Calculated properties

* triclinic ordered CdSi0.5Ge0.5P0.5As1.5 in P1, triclinic: DFT (PBEsol) direction-averaged hole mass mh (harmonic mean) 0.091 m0, G_Hill 32.35 GPa, VRH Young's modulus 83.61 GPa, polycrystalline Poisson's ratio ν (Hill average) 0.292, polycrystalline longitudinal sound velocity 4.637 km/s